DFT results

Crystal, Symmetry, Method, States at the Fermi level [per eV per atom]
Ba3MgSn2O9, P-3m1, DFT (r2SCAN), 0.47